Simulation summary

Task: estimate the r²SCAN+rVV10 result for Ba₂YGaS₅ [P1̄, #2].
Answer: dNN(Ga–S) 2.22 Å, dNN(Y–S) 2.67 Å and dNN(Ba–S) 3.11 Å

Task: estimate the r2SCAN result for Sr₂PtHfO₆ [C2/m, #12].
Answer: dNN(Pt–O) 2.01 Å, dNN(Hf–O) 2.05 Å and dNN(Sr–O) 2.53 Å

Q: What does r2SCAN give for stannite Cu2ZnSiS4 [I-42m]?
A: The dNN(Si–S) is 2.15 Å, the dNN(Cu–S) is 2.28 Å and the dNN(Zn–S) is 2.35 Å.

Q: What does r2SCAN give for K₂PdO₂ [Immm, #71]?
A: The dNN(Pd–O) is 2.06 Å and the dNN(K–O) is 2.74 Å.

Task: estimate the r2SCAN result for Ag₂Mo₃Te₃O₁₆ [C2, #5].
Answer: dNN(Mo–O) 1.71 Å, dNN(Te–O) 1.86 Å and dNN(Ag–O) 2.27 Å

Q: What does r²SCAN+rVV10 give for Ag3TiSe4 [P-43m]?
A: The dNN(Ti–Se) is 2.44 Å and the dNN(Ag–Se) is 2.60 Å.

Task: estimate the r²SCAN+U result for GaCrF₆ [R3̄, #148].
Answer: dNN(Ga–F) 1.89 Å and dNN(Cr–F) 1.91 Å

Task: estimate the r2SCAN result for ilmenite CdSnO3 [R-3].
Answer: dNN(Sn–O) 2.05 Å and dNN(Cd–O) 2.23 Å